| Compound | Symmetry | System | Theory | DFT-MD volume of the crystalline solid at 450 K [A^3/atom] |
|---|---|---|---|---|
| potassium iron aluminum hydride (KFeAlH$_{6}$) | P312, no. 149 | temperature: 450, phases: crystal | r²SCAN | 10.56 |